Calculated properties

[r²SCAN] Ba2Fe2Ge2N (space group C2/m): D_calc = 5.78 g/cc, energy relative to competing phases = 7 meV per atom, atomization energy per atom = 4.22 eV atom⁻¹, density of states at the Fermi level = 0.40 per eV per atom
[the study of adsorption in BEEF-vdW (on RPBE's structures)] Zr2N (space group I41/amd), (112) surface, slab: large: σ_BEEF-vdW(ΔE_ads(H)) = 0.10 eV
[r²SCAN] Ruddlesden–Popper Ba3Zr2O7, H interstitial: relaxation volume of one H interstitial = 5.7 Å³, net cell magnetic moment change ΔM for one added H atom = 0.00 μB
[r²SCAN] orthorhombic Ca1 N6 Ti4 (space group Cmcm, #63): shear modulus = 137 GPa, elastic modulus (E) = 338 GPa